Calculated properties

crystal  symmetry  system  method  remark  result
gas-phase dissociation La(SiMe3)Cl2⁺ → LaCl2⁺ + SiMe3  -  -  ωB97M-V//ωB97X-D3(BJ)  not checked against measurements  ΔE of dissociation at 0 K 1.38 eV
luzonite-type Ga0.75Al0.25As  -  Co-for-Ga substitution, atomically ordered alloy  DD-RSH-CAM  this charge state isn't settled  distance between Co and its nearest neighbor As in the -1 charge state 2.47 angstrom; Co off-site displacement, q = -1 0.00 angstrom
HCHO(ads) → HCO(ads) + H(ads) on Ir(111) at a Cl precoverage of 7.8 nm⁻²  -  surface cell area 1.03 nm²  harmonic transition-state theory on r²SCAN+rVV10//rev-vdW-DF2  the same calculation in rev-vdW-DF2 missed its lab check on clean surfaces' barriers; the layer rearranges into a higher form than its reference, and a lower one may exist; the search may have missed a lower arrangement of the layer; any barrier to entering the layer is left out  base-10 logarithm of the reaction probability per incident gas molecule at 300 °C, if not blocked by the layer -2.8
ferroelectric Pca2_1 HfO2(001) film sandwiched between W(110) electrodes under short-circuit conditions  -  8 cation planes thick, bcc W strained to fit the film, abrupt single-domain model, polarization counted from cubic fluorite, with 1/2 O added and 1/2 H added for each outermost cation at its top interface, polarized toward the top interface, planes counted from the interface that the polarization points away from  r²SCAN+rVV10  not checked against measurements  DOS(EF) of cation plane 1 0.10 per eV per cation; DOS(EF) of cation plane 2 0.0058 per eV per cation; DOS(EF) of cation plane 3 0.00027 per eV per cation; DOS(EF) of cation plane 4 1.8e-05 per eV per cation; DOS(EF) of cation plane 5 2.3e-05 per eV per cation; DOS(EF) of cation plane 6 0.00026 per eV per cation
(2×1) Si(100) with one bromine atom chemisorbed on each atom of the surface dimers  -  etch step (*Si)2(*SiBr)SiBr + Cl2(g) → (*Si)2SiBrCl + *SiBrCl (Cl2 breaking the Si-Si dimer bond), 1.18 nm² surface cell  transition-state theory on HSE06-D3(BJ)//r²SCAN+rVV10 with a ωB97M-V cluster correction  r2SCAN+rVV10 missed its lab check on barriers; a lower path may exist  log10 of the elementary-step rate per free surface site in s⁻¹ from the gas at p = 1 Torr and T = 25 °C -16.8; log10 of the elementary-step rate per free surface site in s⁻¹ from the gas at p = 1 Torr and T = 250 °C -8.5; log10 of the elementary-step rate per free surface site in s⁻¹ from the gas at p = 1 Torr and T = 600 °C -4.0; log10 of the rate constant in s⁻¹ for passage from the adsorbed state through the TS at 25 °C -9.8; log10 of the rate constant in s⁻¹ for passage from the adsorbed state through the TS at 250 °C -0.6
rhombohedral perovskite lanthanum aluminium oxide  -  N-for-O substitution complexed with a N-for-O substitution, lowest-energy structure taken separately for each charge  r2SCAN  rough, as the host's stress is far from linear; not checked against measurements  relaxation volume for q = +2, EF at the VBM 10.0 Å^3; Ω_rel for q = +2 with EF at the conduction-band minimum 8.1 Å^3
a-InGaZnO4 obtained at a quenching rate of 3 K ps⁻¹  -  O atom (bonded to 1 In and 3 Zn at 1.85 to 2.13 Å), quenched sample no. 6, free of defects  r2SCAN  such values missed their lab check; a learned potential made the glass; the sign means little, as η is near 1  ¹⁷O quadrupole coupling C_Q (eQV_zz/h) 2.65 MHz; ηQ 0.90
a-InGaO (In:Ga = 1:2)  -  In atom (neighbours O at 2.11, 2.19, 2.19, 2.24, 2.24, 2.38 and 2.51 Å; nearest metal Ga at 3.19 Å; 3.24 Å from the defect) at interstitial H (charge +1; as a hydroxyl; nearest metals Ga at 2.3 Å, Ga at 2.4 Å, In at 2.5 Å, Ga at 3.0 Å and In at 3.0 Å)  LAK on r²SCAN geometries  such values missed their lab check, which had only other elements; a learned potential made the glass  ¹¹⁵In NMR quadrupolar coupling parameter C_Q 264 MHz; ηQ 0.44
bare Ta(110) surface  -  N atom (in C6H14NSi; bonded to 2 C and Si) of reacted SiH3(NiPr2) (split into C6H14NSi (on Ta) and 3 × H (on Ta)), θ = 0.81 nm⁻²  r²SCAN ΔSCF on r²SCAN+rVV10 geometries  its lab check passed, but had no case like this; other products may be lower  EB(N 1s) (EF = 0, calibrated to one experimental line) 397.47 eV
reaction WOCl4(g) + CO(g) → W(s) + CO2(g) + 2 Cl2(g)  -  -  RPBE//rev-vdW-DF2  this method missed its lab check, putting depositions too far uphill  reaction energy from total electronic energies 4.14 eV; thermodynamic driving force as ΔG of reaction at 200 °C, each gas at 1 bar 3.67 eV; thermodynamic driving force as ΔG of reaction at 300 °C, each gas at 1 bar 3.57 eV; thermodynamic driving force as ΔG of reaction at 400 °C, each gas at 1 bar 3.47 eV
the reaction C2H2* → 2 CH* on Al-terminated θ-CuAl2(001) precovered with 5.5 N per nm²  -  1.46 nm² cell  harmonic transition-state theory on r²SCAN+rVV10//rev-vdW-DF2  the same calculation in rev-vdW-DF2 missed its lab check on clean surfaces' barriers; the surface itself rearranges; the barrier may be too high, as the path starts above the reactants' lowest state; the layer rearranges into a higher form than its reference, and a lower one may exist  common logarithm of the rate constant of the back reaction in s⁻¹ per site, at 300 °C and unit coverages -5.0
TS1 (Si(OH)F2-OSiH3 + H3PO4, Si–O cleavage, SiO2 cluster model, aq.)  -  4 further explicit waters, etchant at 1 mol/L, associative path; at this point: Si-O forms  ωB97M-V/SMD//B3LYP-D4  -  WBI of the Si–O bond to the leaving group 0.73; IAO net charge q(Si) of the central atom 2.00 e; IAO charge on the leaving O -1.02 e; Wiberg bond index of the forming Si–O bond 0.22
alpha-Al2O3  R-3c  N on O's site next to Si on Al's site, in its lowest form at each charge  HSE06  not checked against measurements  ΔEf (q = 0) at a hydrostatic volume change ΔV/V0 = -1.5% -23 meV; ΔEf (q = 0) at a hydrostatic volume change ΔV/V0 = +1.5% 22 meV; E_form(ε_biax = -2%) − E_form(ε_biax = 0), (001) plane, q = 0 -39 meV; E_form(ε_biax = +2%) − E_form(ε_biax = 0), (001) plane, q = 0 46 meV; change in defect formation energy at -1% strain under uniaxial stress along [100] for charge state 0, most favorable orientation -20 meV; change in defect formation energy at +1% strain under uniaxial stress along [100] for charge state 0, most favorable orientation -2 meV
bare Mo(110)  -  C atom (bonded to 2 H and O, and to 2 Mo of the surface) of intact adsorbed HCHO, coverage 0.89 per nm²  r²SCAN ΔSCF on r²SCAN+rVV10 geometries  -  EB(C 1s) (EF = 0, calibrated to one experimental line) 285.25 eV
chlorinated m-HfO2(-111) with 2.3 on-top Cl and 6.9 bridge-site Cl per nm²  -  recoil ejection of O from the surface, kick 50° from the outward normal at a random open azimuth to the O atom with 3 O-Hf bonds to the surface, 2.20 Å below the highest atom, 1.31 nm² cell at 0 K, single trajectory after a 14.02 eV recoil  r²SCAN molecular dynamics  may be off, as the trajectory didn't conserve energy well  normal translational energy En of O at time 6.41 fs 5.48 eV; normal translational energy En of O at time 12.99 fs 3.68 eV; normal translational energy En of O at time 22.59 fs 1.49 eV; normal translational energy En of O at time 36 fs 1.08 eV; normal translational energy En of O at time 49.25 fs 0.88 eV; normal translational energy En of O at time 69.83 fs 0.26 eV
H2O2 on clean Cu(100)  -  molecular adsorption, coverage 0.99 nm⁻²  r²SCAN+rVV10  at best metastable, as a reacted form is lower in r2SCAN+rVV10  deformation energy of the surface 0.04 eV; adsorbate preparation energy 0.07 eV; interaction energy of the strained adsorbate and surface in the distortion/interaction analysis -0.73 eV; change in nonlocal dispersion energy on adsorption -0.20 eV; ΔZPVE upon adsorption 0.00 eV; ω_max of the adsorbate (harmonic) 3627 cm^-1
(OH + H)/Ge(100)-(2×1) (one pair per dimer, all OH on one side of the row)  -  surface O atom (bonded to Ge, and to W of the adsorbate; level with the adsorbate-free surface's top heavy atom) beside the adsorbed product of the step O-H* + WF6 → O-WF5* + HF, θ = 0.78 nm⁻²  r²SCAN on r²SCAN+rVV10 geometries  the product may have lower forms; less sure, as electrons probably drifted into a level that the hole pulls down  Bader charge of O with the core hole (hole charge included) -0.69 e
zinc-blende GaAs  F-43m  interstitial Ti, charge +2, spin 1, about C3v symmetry, nucleus: Ti with 4 Ga at 2.66 to 2.71 Å and 6 As at 2.79 to 2.87 Å, part of the defect and with the most spin  HSE06  transition-metal guests' couplings missed their lab check; the orbital term is left out, and may be large  axial component of the ⁴⁷Ti hyperfine tensor, (A∥ − a_iso)/2 3.80 MHz
gaseous Hf(OMe)4(SMe2)⁺  -  doublet, cation of: (dimethyl sulfide)tetramethoxohafnium  ωB97X-D3(BJ)  -  Hirshfeld atomic charge of Hf 0.88 e; lowest Hirshfeld group charge among the methoxy ligands -0.17 e; most positive Hirshfeld (stockholder) charge on a coordinated methoxy group -0.09 e; Hirshfeld fragment charge of the dimethyl sulphide ligand 0.67 e; net Hirshfeld spin population at the Hf site 0.01; lowest Hirshfeld spin population on any one OMe ligand 0.00
WF6 adsorbed on bare Re(0001)  -  coverage 0.95 per nm², reacted: split into WF5 (on Re) and F (on Re), 1 W-F bond opened  rev-vdW-DF2  the same calculation in r2SCAN+rVV10 missed its lab check; other products may be lower  energy change on reactive adsorption of the gas-phase molecule (negative if exothermic) -1.14 eV
Si0.5Ge0.5(100)-(2×1) with the dangling bond of every dimer atom saturated by one H  -  C atom (in C2H2; bonded to H and C, and to Si of the surface) of reacted C2H2 (inserted into a surface Ge-Si bond), θ = 0.82 nm⁻²  r²SCAN ΔSCF on r²SCAN+rVV10 geometries  one random arrangement of the alloy; other products may be lower; less sure, as electrons probably drifted into a level that the hole pulls down  C 1s BE (vs. E_vac of the adsorbate-free surface, one-point calibration to experiment) 288.39 eV
bare Ru(0001)  -  band of the antisymmetric Ru-C stretch of CH2 bonded to three Ru (mixed with the twist of CH2 bonded to three Ru; the higher in wavenumber of 2 such; one mode per cell) at the reacting site after the step Me* → CH2* + H* (earlier: Me is adsorbed alone), 1.0 nm² cell  PBEsol  not checked against measurements; the product may have lower forms  infrared intensity I⊥ (per cell, field perpendicular to the surface plane) 0.0 km/mol
4H-SiC  P63mc  Be on Si's site next to Sc on Si's site, 4H polytype, charge 0, spin 1/2, on the quasi-cubic site of Si and the quasi-cubic site of Si, about C1 symmetry, nucleus: C with 1 C at 1.50 Å, 1 Be at 1.89 Å, 2 Si at 1.95 Å and 1 Sc at 2.40 Å, 1.5 Å from the atom with the most spin  DD-PBE0 on HSE06 geometries  -  isotropic ¹³C hyperfine coupling constant 22.3 MHz; axial component b of the carbon-13 hyperfine tensor (A∥ = a + 2b) 22.3 MHz; atomic spin population (Voronoi partitioning) 0.228 electrons
pentatitanium trisilicide (Ti5Si3)  P63/mcm  Mn5Si3-type crystal, [0001] tensile test, cell otherwise free to relax  r2SCAN  run without spin, though a magnetic state lies lower at the highest stress  ΔV/V0 at 1% tensile strain 0.7 %; ΔV/V0 at 2.5% tensile strain 1.9 %; ΔV/V0 at 5% tensile strain 3.8 %; ΔV/V0 at 7.5% tensile strain 5.6 %
w-aluminium nitride  -  Sc-for-Al substitution complexed with a Ca-for-Al substitution, charge state 0, total spin 1/2, approximate point group C1  PBEsol on HSE06 geometries  -  integrated spin density summed over all Al sites 0.02 electrons; integrated spin density summed over all Ca sites 0.05 electrons; integrated spin density summed over all N sites 0.94 electrons; integrated spin density summed over all Sc sites 0.00 electrons
monolayer GaSe on a polar monolayer of α-In2Se3-type In2Te3  -  2×2 on √3×√3 cells, rotated by 30°, the polar layer strained to fit, the polar layer's dipole towards GaSe, which lies on its fourfold side  optB86b-vdW  not checked against measurements  energy of the valence band top measured from the vacuum level above -4.788 eV; conduction band edge Ec relative to the vacuum level on the upper side -4.276 eV
CH2NH2* → CH2NH* + H* on the Al-terminated Ni2Al3(10-11) surface  -  -  harmonic transition-state theory on r²SCAN+rVV10//rev-vdW-DF2  the same calculation in rev-vdW-DF2 missed its lab check on barriers  log₁₀ of the forward rate constant kf (s⁻¹) at 200 °C 2.6; log₁₀ of the forward rate constant kf (s⁻¹) at 300 °C 4.5; log₁₀ of the forward rate constant kf (s⁻¹) at 400 °C 5.8; common logarithm of the rate constant of the back reaction in s⁻¹ per site, at 300 °C and unit coverages 0.4
a shorted capacitor of polar (Pca21) HfO2 (001) between Mo(110) electrodes  -  8 cation planes thick, bcc Mo strained to fit the film, abrupt single-domain model, polarization counted from cubic fluorite, with 1/2 O removed and 1/2 N added for each outermost cation at its top interface, polarized toward the top interface  PBEsol on r²SCAN+rVV10 geometries  not checked against measurements  top-interface CBO shift from the stoichiometric-interface value -0.77 eV
reaction TiBr4* → TiBr3* + Br* on Al-terminated γ-TiAl(110) precovered with 6.6 C2H5 per nm²  -  surface cell area 1.37 nm²  harmonic transition-state theory on RPBE//rev-vdW-DF2  the surface itself rearranges; may include the slab's own magnetism; the program warned about an electronic state; the barrier may be too high, as the path starts above the reactants' lowest state; the layer rearranges into a higher form than its reference, and a lower one may exist; may include a further rebuilding of the surface; may be too fast, as any rise to the separated fragments isn't counted; the reactant is unbound in this method, so this means little  log₁₀ of the forward rate constant kf (s⁻¹) at 200 °C -19.3; log₁₀ of the forward rate constant kf (s⁻¹) at 300 °C -13.8; log₁₀ of the forward rate constant kf (s⁻¹) at 400 °C -9.9
amorphous oxide with a metal composition of In:Ga:Zn = 4:1:1  -  O atom (bonded to 3 In and 1 Zn at 1.99 to 2.23 Å), quenched sample no. 6, free of defects  r2SCAN  such values missed their lab check; a learned potential made the glass  ¹⁷O quadrupole coupling C_Q (eQV_zz/h) -2.24 MHz; ηQ 0.23
a-GaZnO (Ga:Zn = 1:1)  -  O atom (bonded to 2 Ga and 1 Zn; 2.97 Å from the defect) at an O vacancy holding one H (charge -1; as H on metal; the missing O was bonded to 2 Ga and 1 Zn; nearest metals Zn at 1.7 Å, Ga at 1.9 Å, Zn at 2.5 Å, Zn at 3.0 Å and Ga at 3.1 Å)  r2SCAN  not checked against measurements; a learned potential made the glass; metals trap two of the electrons; includes a lasting rearrangement of the glass; without the cell's charged background, about 0.2 eV higher per unit of positive charge; with the core hole its sign may differ  initial-state O 1s core-level binding energy shift relative to the O average in the defect-free film 0.00 eV; change in the atom's initial-state O 1s binding energy on introducing the defect -0.07 eV
interstitial H in amorphous In2O3  -  180-atom sample no. 7  HISS + transition-state theory with r²SCAN prefactors  a learned potential made the glass; the activation energy is too high, to judge by measurements  log D0 (base 10, D0 in cm²/s) from the Arrhenius relation D = D0 exp(-Ea/kT), q = +1, 100 to 400 °C -2.2